Relaxed structures from a DFT study of Mo at the coincidence interface of Rh(111) with TiN(001)

They can include metastable forms and reference structures, such as a clean host or a free molecule. Learned potentials proposed many of the starting structures, and made any amorphous part.

A periodic cell (MoN44Rh95Ti44), relaxed in r2SCAN with the first 38 atoms held:
184
Lattice="-2.6874 9.3093 0 -10.7495 0 0 0.4083 1.3822 21.9983" pbc="T T T"
N -6.881 10.196 18.382
Ti -6.222 1.343 18.542
N -8.317 1.757 18.542
N -1.761 2.547 18.546
Ti -3.831 2.932 18.534
N -5.904 3.469 18.491
Ti -7.936 3.831 18.547
N -10.029 4.297 18.529
N -3.457 5.067 18.523
Ti -5.543 5.539 18.524
N -7.606 6.022 18.494
N -11.761 6.814 18.474
N -5.158 7.612 18.507
Ti -7.256 8.15 18.543
N -9.307 8.539 18.509
Ti -4.852 9.744 18.547
Ti -10.439 2.173 18.62
Ti -1.404 4.754 18.635
Ti -9.648 6.369 18.592
Ti -3.11 7.27 18.577
Ti -11.348 8.917 18.623
N -2.752 9.334 18.558
Rh -2.211 2.111 20.636
Rh -3.568 4.478 20.612
Rh -7.611 6.613 20.608
Rh -4.902 6.829 20.635
Rh -8.946 8.991 20.632
Rh -7.676 2.021 20.659
Rh -6.253 4.283 20.658
Rh -3.489 9.085 20.696
Rh -4.891 2.052 20.825
Rh -9.053 4.38 20.77
Rh -6.227 9.084 20.819
Rh -2.175 6.724 20.885
Rh -10.283 2.064 21.022
Rh -0.878 4.394 21.004
Rh -10.323 6.718 20.964
Rh -11.631 9.037 21.001
Rh -6.685 4.531 0.9
Rh -8.042 6.854 0.946
Rh -8.044 2.211 0.955
Rh -5.341 2.226 0.962
Rh -2.683 2.23 1.026
Rh -9.363 4.553 1.042
Rh -4.014 4.58 0.959
Rh -5.339 6.899 0.974
Rh -9.399 9.182 0.952
Rh -6.688 9.216 0.987
Rh -4.016 9.201 1.049
Rh -10.694 6.89 1.118
Rh -2.654 6.867 1.102
Rh -12.035 9.217 1.139
Rh -10.697 2.227 1.156
Rh -1.3 4.544 1.152
Rh -5.361 3.771 3.139
Rh -6.689 1.441 3.181
Rh -4.026 1.439 3.175
Rh -1.327 1.441 3.233
Rh -8.011 3.758 3.168
Rh -2.686 3.77 3.217
Rh -9.346 6.101 3.246
Rh -6.7 6.089 3.157
Rh -4.032 6.099 3.195
Rh -8.04 8.417 3.182
Rh -5.36 8.43 3.17
Rh -2.657 8.424 3.242
Rh -9.345 1.451 3.28
Rh -10.685 3.78 3.28
Rh -12.044 6.102 3.27
Rh -10.701 8.439 3.256
Rh -10.709 0.662 5.407
Rh -5.373 0.66 5.401
Rh -2.68 0.653 5.37
Rh -6.708 2.987 5.427
Rh -4.034 2.987 5.371
Rh -1.305 2.993 5.383
Rh -5.376 5.32 5.363
Rh -2.658 5.318 5.373
Rh -6.733 7.643 5.392
Rh -4.01 7.638 5.366
Rh -12.037 7.66 5.444
Rh -8.016 0.671 5.488
Rh -9.356 3.004 5.472
Rh -10.698 5.337 5.459
Rh -8.039 5.333 5.468
Rh -9.365 7.651 5.498
Rh -2.657 2.228 7.504
Rh -1.313 4.536 7.54
Rh -4.013 4.555 7.496
Rh -5.377 6.887 7.506
Rh -2.659 6.853 7.529
Rh -4.007 9.178 7.515
Rh -10.738 2.198 7.563
Rh -5.355 2.182 7.579
Rh -6.694 4.544 7.605
Rh -12.058 9.199 7.622
Rh -6.729 9.183 7.556
Rh -8.014 2.252 7.726
Rh -9.336 4.585 7.73
Rh -10.695 6.884 7.707
Mo -8.04 6.851 7.727
Rh -9.355 9.169 7.776
Rh -1.317 1.421 9.737
Rh -3.959 1.452 9.709
Rh -5.29 3.759 9.725
Rh -2.661 3.759 9.712
Rh -4.021 6.08 9.691
Rh -5.342 8.412 9.7
Rh -9.447 1.429 9.783
Rh -10.8 3.732 9.757
Rh -6.641 6.065 9.789
Rh -1.395 6.055 9.767
Rh -2.704 8.395 9.755
Rh -7.956 8.389 9.979
Rh -10.821 8.459 10.043
Rh -6.64 1.419 10.072
Rh -8.053 3.757 10.099
Rh -9.447 6.109 10.052
Ti -1.734 2.633 12.004
Ti -3.435 5.086 11.971
Ti -5.116 7.584 12.016
Ti -4.129 0.849 12.095
Ti -8.37 1.752 12.117
Ti -5.876 3.423 12.101
Ti -10.076 4.268 12.107
Ti -7.612 5.971 12.137
Ti -11.8 6.849 12.09
Ti -2.747 9.446 12.079
N -6.271 1.328 12.187
N -7.974 3.855 12.211
N -9.678 6.371 12.206
N -7.257 8.09 12.174
Ti -9.329 8.522 12.176
N -11.381 8.918 12.177
N -10.425 2.185 12.321
N -3.807 3.003 12.306
N -1.384 4.705 12.334
N -5.519 5.53 12.281
N -3.085 7.233 12.302
N -4.784 9.783 12.284
N -6.869 10.199 14.245
Ti -6.269 1.328 14.293
N -8.342 1.739 14.275
Ti -10.426 2.173 14.333
N -1.74 2.585 14.313
Ti -3.798 3.004 14.287
N -5.894 3.431 14.267
Ti -7.979 3.855 14.312
N -10.055 4.283 14.291
Ti -1.382 4.721 14.306
N -3.449 5.12 14.31
Ti -5.517 5.543 14.293
N -7.608 5.971 14.266
Ti -9.692 6.382 14.308
N -11.762 6.821 14.278
Ti -3.091 7.243 14.293
N -5.161 7.659 14.269
Ti -7.234 8.083 14.29
N -9.321 8.51 14.265
Ti -11.406 8.926 14.315
N -2.717 9.356 14.287
Ti -4.778 9.769 14.291
N -6.268 1.327 16.415
Ti -8.346 1.735 16.413
Ti -1.739 2.583 16.445
N -3.817 3.005 16.436
Ti -5.898 3.45 16.386
N -7.975 3.861 16.433
Ti -10.051 4.277 16.439
Ti -3.443 5.107 16.446
N -5.526 5.545 16.434
Ti -7.612 6.003 16.39
N -9.683 6.401 16.439
Ti -11.76 6.819 16.435
Ti -5.158 7.636 16.404
N -7.239 8.09 16.418
Ti -9.32 8.527 16.378
Ti -2.722 9.355 16.433
N -4.794 9.767 16.44
Ti -6.868 10.187 16.358
N -10.416 2.16 16.482
N -1.374 4.692 16.479
N -3.086 7.231 16.458
N -11.396 8.939 16.451

A periodic cell (MoN44Rh95Ti44), relaxed in r2SCAN with the first 38 atoms held:
184
Lattice="-2.6874 9.3093 0 -10.7495 0 0 0.4083 1.3822 21.9983" pbc="T T T"
N -6.881 10.196 18.382
Ti -6.222 1.343 18.542
N -8.317 1.757 18.542
N -1.761 2.547 18.546
Ti -3.831 2.932 18.534
N -5.904 3.469 18.491
Ti -7.936 3.831 18.547
N -10.029 4.297 18.529
N -3.457 5.067 18.523
Ti -5.543 5.539 18.524
N -7.606 6.022 18.494
N -11.761 6.814 18.474
N -5.158 7.612 18.507
Ti -7.256 8.15 18.543
N -9.307 8.539 18.509
Ti -4.852 9.744 18.547
Ti -10.439 2.173 18.62
Ti -1.404 4.754 18.635
Ti -9.648 6.369 18.592
Ti -3.11 7.27 18.577
Ti -11.348 8.917 18.623
N -2.752 9.334 18.558
Rh -2.211 2.111 20.636
Rh -3.568 4.478 20.612
Rh -7.611 6.613 20.608
Rh -4.902 6.829 20.635
Rh -8.946 8.991 20.632
Rh -7.676 2.021 20.659
Rh -6.253 4.283 20.658
Rh -3.489 9.085 20.696
Rh -4.891 2.052 20.825
Rh -9.053 4.38 20.77
Rh -6.227 9.084 20.819
Rh -2.175 6.724 20.885
Rh -10.283 2.064 21.022
Rh -0.878 4.394 21.004
Rh -10.323 6.718 20.964
Rh -11.631 9.037 21.001
Rh -6.696 4.529 0.9
Rh -8.055 6.851 0.939
Rh -8.055 2.211 0.955
Rh -5.35 2.224 0.96
Rh -2.694 2.226 1.02
Rh -9.372 4.549 1.048
Rh -4.024 4.579 0.958
Rh -5.347 6.897 0.975
Rh -9.41 9.178 0.951
Rh -6.696 9.211 0.989
Rh -10.705 6.891 1.122
Rh -2.663 6.868 1.1
Rh -4.02 9.194 1.053
Rh -10.701 2.22 1.155
Rh -1.309 4.54 1.151
Rh -12.046 9.213 1.15
Rh -5.372 3.765 3.137
Rh -6.711 6.083 3.145
Rh -6.694 1.445 3.153
Rh -4.039 1.435 3.171
Rh -1.353 1.443 3.215
Rh -8.029 3.764 3.193
Rh -2.7 3.764 3.216
Rh -9.366 6.097 3.247
Rh -4.041 6.095 3.194
Rh -8.058 8.414 3.179
Rh -5.379 8.422 3.189
Rh -9.355 1.442 3.29
Rh -10.704 3.764 3.282
Rh -12.062 6.08 3.255
Rh -10.707 8.431 3.283
Rh -2.665 8.421 3.253
Rh -2.682 0.647 5.37
Rh -10.705 0.653 5.436
Rh -5.396 0.656 5.392
Rh -6.726 2.978 5.415
Rh -4.046 2.973 5.364
Rh -1.325 2.983 5.391
Rh -5.389 5.311 5.36
Rh -2.672 5.31 5.376
Rh -6.74 7.643 5.378
Rh -4.022 7.63 5.366
Rh -8.043 0.657 5.515
Rh -9.377 2.995 5.473
Rh -10.721 5.326 5.47
Rh -8.06 5.312 5.45
Rh -9.39 7.644 5.497
Rh -12.056 7.661 5.457
Rh -2.684 2.198 7.506
Rh -4.048 4.521 7.494
Rh -1.354 4.549 7.55
Rh -5.388 6.874 7.5
Rh -2.678 6.862 7.532
Rh -6.743 9.193 7.535
Rh -4.01 9.162 7.523
Rh -10.741 2.19 7.578
Rh -5.397 2.197 7.567
Rh -6.715 4.545 7.595
Rh -8.045 2.205 7.747
Rh -9.371 4.531 7.719
Rh -10.757 6.906 7.715
Rh -8.073 6.857 7.688
Mo -12.095 9.203 7.685
Rh -9.409 9.191 7.789
Rh -4.012 1.429 9.687
Rh -5.338 3.75 9.725
Rh -2.701 3.743 9.711
Rh -4.061 6.063 9.686
Rh -5.381 8.394 9.687
Rh -9.511 1.421 9.832
Rh -1.369 1.408 9.759
Rh -10.841 3.733 9.756
Rh -1.436 6.041 9.784
Rh -6.669 6.058 9.777
Rh -2.733 8.376 9.774
Rh -10.842 8.435 10.02
Rh -7.979 8.362 10.008
Rh -6.681 1.401 10.083
Rh -8.092 3.746 10.09
Rh -9.471 6.097 10.092
Ti -1.726 2.643 12.024
Ti -3.429 5.091 11.969
Ti -5.112 7.583 12.013
Ti -4.122 0.842 12.077
Ti -8.352 1.751 12.149
Ti -5.867 3.423 12.1
Ti -10.065 4.267 12.11
Ti -7.601 5.973 12.118
Ti -11.795 6.844 12.101
Ti -2.736 9.447 12.123
N -6.26 1.329 12.191
N -7.963 3.856 12.209
N -9.674 6.374 12.202
N -7.243 8.083 12.174
Ti -9.321 8.539 12.189
N -11.365 8.909 12.181
N -10.403 2.181 12.298
N -3.798 3.005 12.301
N -1.374 4.708 12.333
N -5.506 5.526 12.295
N -3.082 7.243 12.296
N -4.777 9.785 12.276
N -6.864 10.2 14.244
Ti -6.257 1.331 14.297
N -8.335 1.739 14.28
Ti -10.42 2.175 14.337
N -1.733 2.586 14.306
Ti -3.793 3.007 14.286
N -5.888 3.431 14.27
Ti -7.972 3.861 14.314
N -10.048 4.283 14.288
Ti -1.378 4.723 14.309
N -3.443 5.122 14.31
Ti -5.513 5.544 14.293
N -7.603 5.972 14.266
Ti -9.685 6.379 14.303
N -11.758 6.821 14.279
Ti -3.088 7.242 14.295
N -5.156 7.66 14.27
Ti -7.228 8.082 14.288
N -9.313 8.51 14.267
Ti -11.399 8.921 14.319
N -2.711 9.358 14.287
Ti -4.777 9.772 14.29
N -6.264 1.327 16.416
Ti -8.342 1.737 16.409
Ti -1.737 2.583 16.442
N -3.814 3.005 16.435
Ti -5.894 3.45 16.388
N -7.971 3.862 16.434
Ti -10.047 4.276 16.438
Ti -3.44 5.107 16.447
N -5.523 5.546 16.436
Ti -7.61 6.003 16.393
N -9.68 6.401 16.436
Ti -11.757 6.817 16.435
Ti -5.156 7.638 16.405
N -7.236 8.09 16.417
Ti -9.317 8.528 16.377
Ti -2.718 9.355 16.426
N -4.792 9.768 16.439
Ti -6.862 10.189 16.359
N -10.413 2.161 16.48
N -1.371 4.691 16.478
N -3.083 7.231 16.458
N -11.393 8.938 16.454

A periodic cell (MoN44Rh95Ti44), relaxed in r2SCAN with the first 38 atoms held:
184
Lattice="-2.6874 9.3093 0 -10.7495 0 0 0.4083 1.3822 21.9983" pbc="T T T"
N -6.881 10.196 18.382
Ti -6.222 1.343 18.542
N -8.317 1.757 18.542
N -1.761 2.547 18.546
Ti -3.831 2.932 18.534
N -5.904 3.469 18.491
Ti -7.936 3.831 18.547
N -10.029 4.297 18.529
N -3.457 5.067 18.523
Ti -5.543 5.539 18.524
N -7.606 6.022 18.494
N -11.761 6.814 18.474
N -5.158 7.612 18.507
Ti -7.256 8.15 18.543
N -9.307 8.539 18.509
Ti -4.852 9.744 18.547
Ti -10.439 2.173 18.62
Ti -1.404 4.754 18.635
Ti -9.648 6.369 18.592
Ti -3.11 7.27 18.577
Ti -11.348 8.917 18.623
N -2.752 9.334 18.558
Rh -2.211 2.111 20.636
Rh -3.568 4.478 20.612
Rh -7.611 6.613 20.608
Rh -4.902 6.829 20.635
Rh -8.946 8.991 20.632
Rh -7.676 2.021 20.659
Rh -6.253 4.283 20.658
Rh -3.489 9.085 20.696
Rh -4.891 2.052 20.825
Rh -9.053 4.38 20.77
Rh -6.227 9.084 20.819
Rh -2.175 6.724 20.885
Rh -10.283 2.064 21.022
Rh -0.878 4.394 21.004
Rh -10.323 6.718 20.964
Rh -11.631 9.037 21.001
Rh -6.692 4.536 0.901
Rh -8.05 6.859 0.939
Rh -8.051 2.217 0.952
Rh -5.35 2.232 0.958
Rh -2.691 2.237 1.016
Rh -9.368 4.554 1.041
Rh -4.021 4.587 0.958
Rh -5.345 6.905 0.975
Rh -9.405 9.188 0.958
Rh -6.693 9.219 0.986
Rh -10.702 2.229 1.148
Rh -10.703 6.899 1.117
Rh -2.662 6.875 1.101
Rh -12.043 9.219 1.142
Rh -4.02 9.203 1.054
Rh -1.307 4.551 1.151
Rh -5.37 3.776 3.136
Rh -6.699 1.452 3.177
Rh -4.028 1.457 3.153
Rh -1.34 1.45 3.228
Rh -8.026 3.775 3.189
Rh -2.695 3.78 3.215
Rh -9.358 6.095 3.222
Rh -6.709 6.097 3.15
Rh -4.04 6.105 3.195
Rh -8.052 8.428 3.181
Rh -5.381 8.433 3.186
Rh -2.664 8.433 3.247
Rh -9.364 1.466 3.26
Rh -10.705 3.784 3.274
Rh -12.053 6.112 3.269
Rh -10.698 8.441 3.273
Rh -10.718 0.681 5.408
Rh -5.399 0.671 5.404
Rh -2.694 0.668 5.364
Rh -6.722 2.997 5.417
Rh -4.049 2.999 5.367
Rh -1.323 2.997 5.383
Rh -5.392 5.327 5.367
Rh -2.667 5.328 5.371
Rh -12.058 7.674 5.44
Rh -6.734 7.66 5.373
Rh -4.02 7.652 5.368
Rh -8.03 0.682 5.478
Rh -9.37 3.016 5.466
Rh -10.714 5.349 5.467
Rh -8.054 5.332 5.452
Rh -9.39 7.673 5.498
Rh -2.685 2.222 7.5
Rh -1.349 4.532 7.54
Rh -4.022 4.585 7.498
Rh -5.383 6.901 7.505
Rh -2.673 6.871 7.529
Rh -6.743 9.225 7.526
Rh -4.019 9.195 7.519
Rh -10.74 2.231 7.562
Rh -5.397 2.207 7.582
Rh -6.708 4.52 7.607
Rh -12.065 9.217 7.62
Rh -8.016 2.214 7.729
Rh -9.381 4.598 7.718
Rh -10.716 6.928 7.713
Rh -8.058 6.892 7.664
Mo -9.377 9.195 7.769
Rh -1.342 1.44 9.731
Rh -3.993 1.464 9.719
Rh -5.311 3.794 9.739
Rh -2.687 3.768 9.71
Rh -4.048 6.108 9.693
Rh -5.385 8.429 9.69
Rh -9.48 1.446 9.808
Rh -10.819 3.754 9.75
Rh -6.667 6.093 9.772
Rh -1.419 6.07 9.766
Rh -2.734 8.413 9.764
Rh -8.016 8.41 9.903
Rh -6.676 1.453 10.021
Rh -10.83 8.465 9.983
Rh -8.071 3.776 10.089
Rh -9.459 6.117 10.098
Ti -1.732 2.63 12.015
Ti -3.432 5.089 11.967
Ti -5.117 7.582 12.011
Ti -4.128 0.823 12.059
Ti -8.357 1.739 12.116
Ti -5.861 3.415 12.111
Ti -10.067 4.262 12.107
Ti -7.589 5.974 12.121
Ti -11.792 6.842 12.095
Ti -2.738 9.435 12.072
N -6.266 1.321 12.181
N -7.965 3.849 12.208
N -9.67 6.373 12.204
N -7.226 8.067 12.229
Ti -9.316 8.512 12.153
N -11.374 8.912 12.197
N -10.418 2.179 12.311
N -3.8 3 12.307
N -1.376 4.701 12.333
N -5.505 5.522 12.302
N -3.077 7.226 12.309
N -4.778 9.773 12.29
N -6.865 10.194 14.248
Ti -6.261 1.317 14.293
N -8.336 1.733 14.275
Ti -10.42 2.166 14.33
N -1.735 2.581 14.311
Ti -3.793 2.997 14.285
N -5.888 3.424 14.269
Ti -7.973 3.849 14.308
N -10.049 4.278 14.289
Ti -1.378 4.715 14.307
N -3.442 5.115 14.316
Ti -5.51 5.539 14.298
N -7.601 5.965 14.271
Ti -9.684 6.378 14.303
N -11.755 6.816 14.278
Ti -3.084 7.242 14.294
N -5.151 7.654 14.28
Ti -7.228 8.08 14.29
N -9.313 8.505 14.26
Ti -11.397 8.924 14.314
N -2.712 9.353 14.29
Ti -4.777 9.766 14.289
N -6.265 1.324 16.417
Ti -8.342 1.734 16.411
Ti -1.737 2.579 16.444
N -3.814 3.002 16.436
Ti -5.895 3.445 16.386
N -7.972 3.859 16.432
Ti -10.047 4.274 16.438
Ti -3.439 5.105 16.448
N -5.524 5.543 16.438
Ti -7.61 5.999 16.396
N -9.68 6.399 16.436
Ti -11.756 6.817 16.435
Ti -5.155 7.636 16.411
N -7.236 8.087 16.425
Ti -9.318 8.525 16.381
Ti -2.717 9.353 16.435
N -4.791 9.765 16.441
Ti -6.865 10.186 16.364
N -10.413 2.158 16.48
N -1.371 4.689 16.479
N -3.083 7.229 16.459
N -11.393 8.937 16.454

A periodic cell (MoN44Rh95Ti44), relaxed in r2SCAN with the first 38 atoms held:
184
Lattice="-2.6874 9.3093 0 -10.7495 0 0 0.4083 1.3822 21.9983" pbc="T T T"
N -6.881 10.196 18.382
Ti -6.222 1.343 18.542
N -8.317 1.757 18.542
N -1.761 2.547 18.546
Ti -3.831 2.932 18.534
N -5.904 3.469 18.491
Ti -7.936 3.831 18.547
N -10.029 4.297 18.529
N -3.457 5.067 18.523
Ti -5.543 5.539 18.524
N -7.606 6.022 18.494
N -11.761 6.814 18.474
N -5.158 7.612 18.507
Ti -7.256 8.15 18.543
N -9.307 8.539 18.509
Ti -4.852 9.744 18.547
Ti -10.439 2.173 18.62
Ti -1.404 4.754 18.635
Ti -9.648 6.369 18.592
Ti -3.11 7.27 18.577
Ti -11.348 8.917 18.623
N -2.752 9.334 18.558
Rh -2.211 2.111 20.636
Rh -3.568 4.478 20.612
Rh -7.611 6.613 20.608
Rh -4.902 6.829 20.635
Rh -8.946 8.991 20.632
Rh -7.676 2.021 20.659
Rh -6.253 4.283 20.658
Rh -3.489 9.085 20.696
Rh -4.891 2.052 20.825
Rh -9.053 4.38 20.77
Rh -6.227 9.084 20.819
Rh -2.175 6.724 20.885
Rh -10.283 2.064 21.022
Rh -0.878 4.394 21.004
Rh -10.323 6.718 20.964
Rh -11.631 9.037 21.001
Rh -6.686 4.526 0.9
Rh -8.044 6.848 0.938
Rh -8.044 2.21 0.96
Rh -5.342 2.223 0.961
Rh -2.683 2.228 1.022
Rh -9.362 4.548 1.043
Rh -4.014 4.576 0.958
Rh -5.338 6.895 0.974
Rh -9.399 9.179 0.953
Rh -6.683 9.215 0.985
Rh -1.299 4.54 1.15
Rh -10.694 6.888 1.122
Rh -2.653 6.861 1.1
Rh -12.031 9.212 1.141
Rh -4.015 9.193 1.052
Rh -10.695 2.218 1.153
Rh -5.357 3.763 3.135
Rh -6.699 6.081 3.15
Rh -6.686 1.435 3.182
Rh -4.022 1.435 3.172
Rh -1.328 1.431 3.231
Rh -8.015 3.766 3.193
Rh -2.682 3.765 3.217
Rh -9.35 6.096 3.246
Rh -4.026 6.093 3.196
Rh -8.03 8.418 3.157
Rh -5.368 8.415 3.186
Rh -2.665 8.423 3.227
Rh -9.34 1.437 3.279
Rh -10.69 3.754 3.261
Rh -12.043 6.095 3.271
Rh -10.687 8.42 3.279
Rh -5.374 0.649 5.403
Rh -2.672 0.636 5.367
Rh -10.703 0.657 5.411
Rh -6.707 2.978 5.427
Rh -4.026 2.979 5.364
Rh -1.306 2.982 5.384
Rh -8.037 5.31 5.449
Rh -5.376 5.311 5.366
Rh -2.655 5.305 5.372
Rh -6.724 7.635 5.379
Rh -3.995 7.626 5.369
Rh -8.017 0.66 5.481
Rh -9.357 2.991 5.47
Rh -10.696 5.327 5.465
Rh -12.026 7.639 5.459
Rh -9.374 7.633 5.509
Rh -2.672 2.182 7.501
Rh -4.01 4.54 7.498
Rh -1.31 4.535 7.542
Rh -2.64 6.83 7.532
Rh -5.359 6.867 7.505
Rh -6.717 9.185 7.545
Rh -3.997 9.166 7.519
Rh -10.734 2.224 7.568
Rh -5.351 2.218 7.57
Rh -6.71 4.52 7.61
Rh -12.055 9.169 7.621
Rh -7.993 2.192 7.728
Rh -9.377 4.571 7.719
Mo -10.711 6.889 7.728
Rh -8.055 6.854 7.71
Rh -9.373 9.162 7.775
Rh -3.972 1.427 9.697
Rh -1.314 1.408 9.738
Rh -2.667 3.734 9.711
Rh -5.295 3.752 9.732
Rh -4.017 6.058 9.7
Rh -5.337 8.39 9.679
Rh -9.448 1.409 9.786
Rh -10.806 3.715 9.774
Rh -12.117 6.037 9.77
Rh -6.627 6.047 9.793
Rh -2.703 8.373 9.781
Rh -10.802 8.429 9.971
Rh -7.937 8.357 10.035
Rh -6.651 1.398 10.076
Rh -8.054 3.739 10.089
Rh -9.422 6.084 10.053
Ti -1.735 2.633 12.01
Ti -3.448 5.081 11.982
Ti -5.107 7.589 12.019
Ti -4.139 0.848 12.079
Ti -8.379 1.753 12.125
Ti -5.883 3.426 12.105
Ti -10.079 4.281 12.1
Ti -7.603 5.985 12.135
Ti -11.808 6.868 12.125
Ti -2.739 9.452 12.072
N -6.276 1.333 12.191
N -7.978 3.86 12.207
N -9.678 6.375 12.195
N -7.254 8.091 12.167
Ti -9.347 8.538 12.164
N -11.389 8.932 12.216
N -10.427 2.19 12.326
N -3.811 3.003 12.305
N -1.393 4.72 12.327
N -5.517 5.53 12.289
N -3.083 7.239 12.297
N -4.788 9.787 12.285
N -6.872 10.201 14.245
Ti -6.271 1.331 14.295
N -8.345 1.746 14.281
Ti -10.43 2.18 14.336
N -1.743 2.59 14.311
Ti -3.801 3.004 14.287
N -5.899 3.433 14.269
Ti -7.984 3.861 14.31
N -10.059 4.288 14.29
Ti -1.385 4.722 14.305
N -3.452 5.123 14.311
Ti -5.522 5.547 14.295
N -7.61 5.976 14.265
Ti -9.693 6.385 14.306
N -11.764 6.824 14.28
Ti -3.095 7.248 14.301
N -5.163 7.663 14.267
Ti -7.237 8.09 14.286
N -9.323 8.514 14.264
Ti -11.409 8.931 14.322
N -2.721 9.361 14.293
Ti -4.782 9.773 14.287
N -6.268 1.328 16.415
Ti -8.347 1.738 16.414
Ti -1.741 2.584 16.446
N -3.819 3.006 16.436
Ti -5.9 3.452 16.386
N -7.976 3.863 16.433
Ti -10.052 4.28 16.44
Ti -3.444 5.107 16.444
N -5.527 5.547 16.435
Ti -7.615 6.006 16.389
N -9.683 6.403 16.438
Ti -11.762 6.82 16.431
Ti -5.158 7.639 16.403
N -7.241 8.092 16.415
Ti -9.322 8.529 16.381
Ti -2.722 9.358 16.437
N -4.795 9.769 16.439
Ti -6.869 10.19 16.36
N -10.418 2.162 16.484
N -1.376 4.693 16.478
N -3.088 7.233 16.459
N -11.398 8.942 16.459

A periodic cell (MoN44Rh95Ti44), relaxed in r2SCAN with the first 38 atoms held:
184
Lattice="-2.6874 9.3093 0 -10.7495 0 0 0.4083 1.3822 21.9983" pbc="T T T"
N -6.881 10.196 18.382
Ti -6.222 1.343 18.542
N -8.317 1.757 18.542
N -1.761 2.547 18.546
Ti -3.831 2.932 18.534
N -5.904 3.469 18.491
Ti -7.936 3.831 18.547
N -10.029 4.297 18.529
N -3.457 5.067 18.523
Ti -5.543 5.539 18.524
N -7.606 6.022 18.494
N -11.761 6.814 18.474
N -5.158 7.612 18.507
Ti -7.256 8.15 18.543
N -9.307 8.539 18.509
Ti -4.852 9.744 18.547
Ti -10.439 2.173 18.62
Ti -1.404 4.754 18.635
Ti -9.648 6.369 18.592
Ti -3.11 7.27 18.577
Ti -11.348 8.917 18.623
N -2.752 9.334 18.558
Rh -2.211 2.111 20.636
Rh -3.568 4.478 20.612
Rh -7.611 6.613 20.608
Rh -4.902 6.829 20.635
Rh -8.946 8.991 20.632
Rh -7.676 2.021 20.659
Rh -6.253 4.283 20.658
Rh -3.489 9.085 20.696
Rh -4.891 2.052 20.825
Rh -9.053 4.38 20.77
Rh -6.227 9.084 20.819
Rh -2.175 6.724 20.885
Rh -10.283 2.064 21.022
Rh -0.878 4.394 21.004
Rh -10.323 6.718 20.964
Rh -11.631 9.037 21.001
Rh -6.69 4.533 0.897
Rh -8.045 6.857 0.943
Rh -8.048 2.215 0.962
Rh -5.345 2.226 0.958
Rh -2.685 2.23 1.025
Rh -9.363 4.552 1.042
Rh -4.016 4.584 0.956
Rh -5.341 6.904 0.976
Rh -9.402 9.185 0.956
Rh -6.69 9.218 0.99
Rh -1.303 4.545 1.147
Rh -10.697 6.893 1.116
Rh -2.658 6.873 1.101
Rh -12.04 9.219 1.143
Rh -4.017 9.201 1.055
Rh -10.699 2.223 1.155
Rh -5.356 3.78 3.116
Rh -6.693 1.448 3.182
Rh -4.033 1.447 3.174
Rh -1.33 1.445 3.236
Rh -8.018 3.773 3.193
Rh -2.69 3.774 3.214
Rh -9.353 6.099 3.243
Rh -6.701 6.09 3.151
Rh -4.032 6.102 3.194
Rh -8.046 8.423 3.185
Rh -5.373 8.427 3.189
Rh -2.656 8.428 3.248
Rh -9.343 1.456 3.282
Rh -10.703 3.786 3.26
Rh -12.052 6.105 3.267
Rh -10.693 8.423 3.258
Rh -10.714 0.674 5.404
Rh -5.38 0.67 5.404
Rh -2.684 0.663 5.371
Rh -6.718 2.987 5.424
Rh -4.042 2.992 5.368
Rh -1.31 2.997 5.383
Rh -8.043 5.322 5.447
Rh -5.386 5.321 5.367
Rh -2.663 5.312 5.37
Rh -4.008 7.642 5.367
Rh -12.047 7.665 5.445
Rh -6.728 7.652 5.387
Rh -8.023 0.681 5.502
Rh -9.353 3.002 5.474
Rh -10.702 5.34 5.464
Rh -9.378 7.655 5.503
Rh -2.667 2.216 7.504
Rh -1.324 4.54 7.538
Rh -4.024 4.555 7.494
Rh -2.679 6.843 7.528
Rh -5.362 6.91 7.508
Rh -6.73 9.213 7.548
Rh -4.008 9.189 7.518
Rh -10.72 2.217 7.561
Rh -5.397 2.221 7.579
Rh -6.726 4.518 7.618
Rh -12.068 9.221 7.628
Mo -8.017 2.219 7.746
Rh -9.358 4.54 7.71
Rh -8.037 6.844 7.688
Rh -10.733 6.918 7.709
Rh -9.388 9.216 7.777
Rh -1.33 1.432 9.737
Rh -3.979 1.456 9.705
Rh -5.295 3.777 9.748
Rh -2.671 3.76 9.703
Rh -4.034 6.088 9.69
Rh -5.352 8.429 9.688
Rh -9.446 1.459 9.797
Rh -10.814 3.743 9.762
Rh -6.64 6.081 9.789
Rh -1.404 6.065 9.76
Rh -2.72 8.406 9.769
Rh -6.65 1.413 10.032
Rh -8.059 3.787 10.039
Rh -7.955 8.384 10.007
Rh -10.833 8.46 10.046
Rh -9.446 6.122 10.089
Ti -1.732 2.629 12.003
Ti -3.436 5.081 11.971
Ti -5.114 7.578 12.013
Ti -4.131 0.842 12.086
Ti -8.361 1.752 12.131
Ti -5.873 3.417 12.097
Ti -10.065 4.263 12.093
Ti -7.599 5.967 12.134
Ti -11.798 6.842 12.093
Ti -2.748 9.431 12.097
N -6.269 1.331 12.2
N -7.969 3.851 12.205
N -9.675 6.367 12.2
N -7.25 8.084 12.17
Ti -9.328 8.538 12.17
N -11.379 8.916 12.181
N -10.417 2.171 12.31
N -3.801 2.998 12.309
N -1.381 4.704 12.333
N -5.511 5.525 12.294
N -3.082 7.226 12.302
N -4.784 9.777 12.284
N -6.867 10.196 14.247
Ti -6.266 1.33 14.299
N -8.34 1.737 14.277
Ti -10.424 2.173 14.332
N -1.737 2.582 14.312
Ti -3.795 3.002 14.286
N -5.892 3.428 14.272
Ti -7.977 3.852 14.316
N -10.052 4.279 14.289
Ti -1.379 4.715 14.304
N -3.446 5.116 14.313
Ti -5.516 5.541 14.295
N -7.606 5.969 14.266
Ti -9.689 6.376 14.3
N -11.759 6.817 14.277
Ti -3.09 7.238 14.296
N -5.159 7.656 14.27
Ti -7.234 8.082 14.288
N -9.318 8.508 14.263
Ti -11.402 8.922 14.317
N -2.716 9.353 14.286
Ti -4.781 9.766 14.291
N -6.267 1.325 16.419
Ti -8.346 1.735 16.41
Ti -1.738 2.581 16.445
N -3.816 3.003 16.436
Ti -5.898 3.448 16.389
N -7.974 3.86 16.436
Ti -10.049 4.275 16.439
Ti -3.441 5.106 16.447
N -5.525 5.544 16.436
Ti -7.612 6.001 16.389
N -9.682 6.4 16.434
Ti -11.758 6.816 16.435
Ti -5.157 7.636 16.405
N -7.239 8.088 16.416
Ti -9.32 8.527 16.378
Ti -2.72 9.353 16.43
N -4.793 9.766 16.44
Ti -6.866 10.186 16.36
N -10.415 2.158 16.481
N -1.373 4.69 16.478
N -3.085 7.229 16.459
N -11.395 8.937 16.452
